crystal	system	functional	remark	ΔE_ads for the molecularly adsorbed state (negative = stable) [eV]
amorphous SiO2 with 4.1×10¹⁴ OH/cm²	bis(tert-butylimido)bis(dimethylamido)molybdenum adsorbed on a full inhibitor layer of acetic acid (bound by AcOH + OH* → C2H3O2* + H2O; 3.4 per nm²), less one molecule per cell,, cell footprint 1.45 nm²	ωB97M-V//r2SCAN+rVV10	not checked against measurements; one patch of a glass that a learned potential made; the slab has a lower form	-1.06
amorphous Al2O3 with 7.2 OH per nm²	HfCl4 adsorbed on a full inhibitor layer of acetic acid (bound by AcOH + OH* → C2H3O2* + H2O; 5.4 per nm²), 1.11 nm² cell	HSE06-D3(BJ)//r2SCAN+rVV10	not checked against measurements; includes a rearrangement of the surface; one patch of a glass that a learned potential made; the reference layer relaxed to a lower form; the slab has a lower form	-1.84
bare W(110) surface	NH3 adsorbed on a full inhibitor layer of aniline (bound by aniline → C6H6N* + ½ H2; 2.0 per nm²), cell footprint 1.48 nm²	r2SCAN+rVV10	this method missed its lab check on layers' densities and losses; the reference surface relaxed to a lower form	-0.77
bare Mo(110) surface	diethylzinc adsorbed, cell footprint 1.12 nm²	RPBE//r2SCAN+rVV10	not checked against measurements	-0.37
TiN (100), bare	tricarbonyl(trimethylenemethane)ruthenium adsorbed on a full inhibitor layer of ethanol (bound by EtOH → C2H5O* + ½ H2; 6.7 per nm²), less one molecule per cell,, cell footprint 1.78 nm²	r2SCAN+rVV10	not checked against measurements	-0.60
bare Ru(0001) surface	Hf(NO3)4 adsorbed on a full inhibitor layer of aniline (bound by aniline → C6H6N* + ½ H2; 1.9 per nm²), cell footprint 1.57 nm²	rev-vdW-DF2//r2SCAN+rVV10	not checked against measurements	-2.97
amorphous Si3N4 film surface with NH2 and NH site densities of 4.3 and 4.3 nm⁻², respectively	MoO2Cl2 adsorbed on a full inhibitor layer of 1,2,4-triazole (bound by triazole + NH2* → C2H2N3* + NH3; 3.4 per nm²), cell footprint 1.16 nm²	r2SCAN+rVV10	not checked against measurements; one patch of a glass that a learned potential made; the slab has a lower form	-1.27
bare Cu(111) surface	tricarbonyl(trimethylenemethane)ruthenium adsorbed on a full inhibitor layer of iodoethane (bound by EtI → C2H5* + I*; 2.7 per nm²), cell footprint 1.48 nm²	r2SCAN+rVV10	not checked against measurements	-0.47
amorphous HfO2 with 6.7×10¹⁴ OH/cm²	tris(dimethylamino)(methyl)silane adsorbed, cell footprint 1.19 nm²	r2SCAN+rVV10	not checked against measurements; one patch of a glass that a learned potential made	-1.25